{"compound": "orthorhombic MgSiN2", "space_group": "#33", "system": "biaxially strained by -0.8% in the (001) plane", "method": "PET-OMAD-S (machine-learned potential)", "strain-induced change in total energy [meV atom⁻¹]": 1.648, "direction-averaged in-plane stress σip (positive for tension) [GPa]": -3.157}
{"compound": "anatase TiO2", "space_group": "I41/amd", "system": "+0.75% uniaxial strain along [100]", "method": "GFN1-xTB (tight binding)", "strain-induced change in total energy [meV atom⁻¹]": 0.158, "σ_uniaxial (tensile > 0) [GPa]": 0.769}
{"compound": "SrPtTeO6", "space_group": "#149", "system": "biaxially strained by -3% in the (0001) plane", "method": "r²SCAN", "strain-induced change in total energy [meV atom⁻¹]": 22.80, "direction-averaged in-plane stress σip (positive for tension) [GPa]": -8.652}
{"compound": "2H-WSe2", "space_group": "P63/mmc", "system": "+2.4% shear strain between [11-20] and [1-100]", "method": "rVV10", "strain-induced change in total energy [meV atom⁻¹]": 2.636, "shear stress σs [GPa]": 1.633}
{"compound": "MgCN2", "space_group": "#166", "system": "uniaxial strain ε = -1% along [11-20]", "method": "PET-MAD-S 1.6 (machine-learned potential)", "strain-induced change in total energy [meV atom⁻¹]": 0.398, "σ_uniaxial (tensile > 0) [GPa]": -1.243}
{"compound": "1T-HfSe2", "space_group": "#164", "system": "uniaxial strain ε = +1.6% along [1-100]", "method": "r²SCAN+D3(BJ)", "strain-induced change in total energy [meV atom⁻¹]": 2.353, "σ_uniaxial (tensile > 0) [GPa]": 1.864}
{"compound": "Zn6S3Se2Te", "space_group": "#156", "system": "biaxially strained by -0.75% in the (0001) plane", "method": "SevenNet-l3i5+D3(BJ) (machine-learned potential)", "strain-induced change in total energy [meV atom⁻¹]": 0.868, "direction-averaged in-plane stress σip (positive for tension) [GPa]": -0.853}
{"compound": "rhombohedral LaAlO3", "space_group": "#167", "system": "+2.4% strain along [1-100], no Poisson relaxation", "method": "r²SCAN", "strain-induced change in total energy [meV atom⁻¹]": 7.123, "σ_uniaxial (tensile > 0) [GPa]": 8.569}
{"compound": "In3GaSe4", "space_group": "R3m", "system": "-1.6% uniaxial strain along [11-20]", "method": "r²SCAN+D3(BJ)", "strain-induced change in total energy [meV atom⁻¹]": 1.540, "σ_uniaxial (tensile > 0) [GPa]": -1.104}
{"compound": "HgO", "space_group": "P3221", "system": "+2.4% uniaxial strain along [0001]", "method": "r²SCAN+D3(BJ)", "strain-induced change in total energy [meV atom⁻¹]": 1.513, "σ_uniaxial (tensile > 0) [GPa]": 1.289}
{"compound": "4H-Ge", "space_group": "P63/mmc", "system": "+2.4% biaxial strain in the (11-20) plane", "method": "Tersoff (force field)", "strain-induced change in total energy [meV atom⁻¹]": 13.52, "direction-averaged in-plane stress σip (positive for tension) [GPa]": 3.820}
{"compound": "Sb4Se4TeS", "space_group": "#10", "system": "biaxially strained by -1% in the (001) plane", "method": "rVV10", "strain-induced change in total energy [meV atom⁻¹]": 1.437, "direction-averaged in-plane stress σip (positive for tension) [GPa]": -0.813}
{"compound": "CdSnO3", "space_group": "#11", "system": "uniaxial strain ε = -1.5% along [010]", "method": "GGA-PBEsol", "strain-induced change in total energy [meV atom⁻¹]": 1.794, "σ_uniaxial (tensile > 0) [GPa]": -2.571}
{"compound": "MgBi4O8", "space_group": "#2", "system": "biaxially strained by -2% in the (001) plane", "method": "r²SCAN", "strain-induced change in total energy [meV atom⁻¹]": 6.819, "direction-averaged in-plane stress σip (positive for tension) [GPa]": -3.684}
{"compound": "PbO", "space_group": "Pnma", "system": "-2% biaxial strain in the (100) plane", "method": "rVV10", "strain-induced change in total energy [meV atom⁻¹]": 3.095, "direction-averaged in-plane stress σip (positive for tension) [GPa]": -1.296}
{"compound": "Si2Ge3C", "space_group": "Imm2", "system": "+0.75% shear strain between [010] and [100]", "method": "MACE-MPA-0 (machine-learned potential)", "strain-induced change in total energy [meV atom⁻¹]": 0.078, "shear stress σs [GPa]": 0.182}